According to PBEsol ΔSCF on r2SCAN+rVV10 geometries, a C atom (in C4H8O; bonded to 3 H and C) of reacted butanal (turned into C5H11O (with CH3 from the slab, on Si)) on α-cristobalite SiO2(101) surface with 2.4 OSi(CH3)3 and 2.4 OH groups per nm² (at a coverage of 0.61/nm²) (remark: not checked against measurements; one of several forms of this termination; other products may be lower) has a core-level C 1s binding-energy shift (relative to C bonded to 3 H and C in gaseous butanal) of -0.97 eV.
According to PBEsol ΔSCF on r2SCAN+rVV10 geometries, a C atom (bonded to 3 H and N; one of 2 alike) of intact adsorbed SiMe3(NMe2) on hydroxylated monoclinic HfO2(-111), with 2.3 terminal OH and 2.3 bridging OH per nm² (coverage 0.76 per nm²) (remark: not checked against measurements) has a C 1s core-level shift relative to C bonded to 3 H and one N in gas-phase SiMe3(NMe2) of -0.73 eV.
At the HSE06 ΔSCF on r2SCAN+rVV10 geometries level, a C atom (bonded to 3 H and N) of intact adsorbed HNEtMe on non-crystalline Al2O3 carrying 7.2 OH per nm² of surface (at a coverage of 0.90/nm²) (remark: not checked against measurements; one small patch, and a learned potential made the glass; the surface is metastable, as it has a lower form) shows a core-level C 1s binding-energy shift (relative to C bonded to 3 H and N in gaseous HNEtMe) of 0.08 eV.
According to RPBE ΔSCF on r2SCAN+rVV10 geometries, a C atom (bonded to H, 2 C and Ru; one of 4 alike) of intact adsorbed tricarbonyl(1,3-cyclohexadiene)ruthenium on Ru(0001) with a quarter monolayer of atomic oxygen adsorbed at hcp hollows in a (2×2) arrangement (at a coverage of 0.99/nm²) (remark: not checked against measurements) has a core-level C 1s binding-energy shift (relative to C bonded to H, 2 C and Ru in gaseous Ru(chd)(CO)3, 1.43, 1.51 and 2.22 Å from its heavy neighbours, after adding the adsorbate-free surface's work function) of -1.06 eV.